First-principles data

| Formula | Symmetry | Theory | Phonon contribution to the electrical resistivity at 300 K [uOhm cm] | Mean free path of conduction electrons at 300 K limited by lattice vibrations alone [nm] |
|---|---|---|---|---|
| iron nickel nitride Fe$_2$Ni$_6$N | No. 225 | phonons alone in PBEsol, with the spins held in order, at 300 K | 45.71 | 13.9 |